Calculated properties

r2SCAN meta-GGA run on Al10Ru2Y (Cmcm) finished: yttrium electric field gradient (V_zz) = -1.38 ×10²¹ V/m², asymmetry parameter of the electric field gradient at Y = 0.96, ruthenium electric field gradient (V_zz) = 1.90 ×10²¹ V/m², asymmetry parameter of the electric field gradient at Ru = 0.38, size of the Ru NMR quadrupolar coupling C_Q = 21.1 MHz, highest ν_NQR(Ru) = 6.18 MHz
r2SCAN meta-GGA run on NiPrGe2 (Cmcm) finished: DOS(E_F) = 0.43 per eV per atom
r2SCAN+rVV10 run on AlNS2Cl6 (P21/m) finished: aluminum 3p occupation number per atom = 0.8, barycentre of the filled part of the Al 3p band referenced to the valence band edge E_v = -2.31 eV, nitrogen 2p occupation number per atom = 3.2, barycentre of the filled part of the N 2p band referenced to the valence band edge E_v = -4.43 eV, sulfur 3p occupation number per atom = 3.0, barycentre of the filled part of the S 3p band referenced to the valence band edge E_v = -4.24 eV
r2SCAN+rVV10 run on Bi2Ag3K2Rb (R-3m) finished: rubidium 4p occupation number per atom = 6.0, barycentre of the filled part of the Rb 4p band referenced to the valence band edge E_v = -11.81 eV, potassium 3p occupation number per atom = 6.0, barycentre of the filled part of the K 3p band referenced to the valence band edge E_v = -14.41 eV, silver 4d occupation number per atom = 9.9, barycentre of the filled part of the Ag 4d band referenced to the valence band edge E_v = -3.96 eV
r2SCAN meta-GGA run on SrCa2Pt9 (R-3m) finished: real part of the dielectric constant at a wavelength of 633 nm = -9.6, imaginary dielectric function ε_2(633 nm) = 24
r2SCAN meta-GGA run on LiSr3TcO6 (R-3c) finished: calculated lowest direct bandgap = 0.34 eV
r2SCAN meta-GGA run on PtYCa2O6 (P21/c) finished: yttrium 4d occupation number per atom = 1.3, normalized first moment of the occupied Y 4d projected density of states about E_F = -3.11 eV, platinum 5d occupation number per atom = 7.3, normalized first moment of the occupied Pt 5d projected density of states about E_F = -4.37 eV, oxygen 2p occupation number per atom = 5.0, normalized first moment of the occupied O 2p projected density of states about E_F = -2.64 eV
r2SCAN+rVV10 run on KPrGeSe4 (P21) finished: ΔH_f = -1.33 eV/atom
r2SCAN with spin–orbit coupling run on Au2Rb3CsP2 (Pm) finished: SOC-corrected r2SCAN band gap = 0.99 eV
r2SCAN meta-GGA run on Ni7Ti3As4 (C2/m) finished: C11 = 286 GPa, C12 = 132 GPa, C13 = 123 GPa, C22 = 278 GPa, C23 = 144 GPa, C33 = 279 GPa
r2SCAN+rVV10 run on C12H16N2O4 (P21/c) finished: hole effective mass at 11° from the a axis = 2.8 m0, m* of holes at 11° from the normal to (001) = 5.0 m0, hole mass along the b-axis = 7.0 m0
r2SCAN meta-GGA run on sodium orthoniobate (P2/c) finished: average Bader charge of Na = 0.87 e, average Bader charge of Nb = 2.79 e, average Bader charge of O = -1.35 e
r2SCAN meta-GGA run on VK2RbO4 (I-42m) finished: energy separation ΔE to the next valence band = 0.04 eV
r2SCAN meta-GGA run on NiRh3Zn4 (P4/mmm) finished: DOS(E_F) = 0.42 per eV per atom
r2SCAN meta-GGA run on Ba3Cu2Al9 (Immm) finished: reflectance (λ = 450 nm) = 61 %, reflectance (λ = 550 nm) = 59 %, reflectance (λ = 633 nm) = 57 %, reflectance (λ = 650 nm) = 57 %
r2SCAN meta-GGA run on SnPdZr4 (P4/mcc) finished: ε_2^inter(3 eV) = 13, ε_2^inter(5 eV) = 8.8
r2SCAN meta-GGA run on AgPt9Mg2 (P4/mmm) finished: ΔH_f = -0.42 eV/atom
r2SCAN+U run on Np3Ba4KO12 (R-3) finished: mean K Bader volume = 16.1 Å^3, mean Ba Bader volume = 25.1 Å^3, mean Np Bader volume = 15.0 Å^3, mean O Bader volume = 15.4 Å^3
r2SCAN+rVV10 run on Pr2TeS2 (P-3m1) finished: ΔH_f = -2.19 eV/atom
r2SCAN meta-GGA run on PdV2Ti (Ama2) finished: d(log moment)/d(log volume) = 4.34, bulk modulus under hydrostatic loading = 148 GPa
r2SCAN meta-GGA run on CaFe2Si2B (P4/mmm) finished: T_ord (mean field) = 1430 K, paramagnetic Curie–Weiss temperature = 1300 K
r2SCAN+rVV10 run on NaCl-type neptunium monotelluride finished: spectral position of the reflectivity minimum = 420 nm, reflectance at the local minimum of the reflection spectrum = 20 %
r2SCAN meta-GGA run on Ir2RuLa4 (C2/m) finished: ΔH_f = -0.58 eV/atom
r2SCAN+rVV10 run on C8H8O2 (P-1) finished: rate of change of the band gap with pressure = -190 meV/GPa, calculated bandgap volume deformation potential α_V = 2.18 eV, calculated rate of change of the minimum vertical gap with the natural logarithm of volume = 2.09 eV, bulk modulus under hydrostatic loading = 11.5 GPa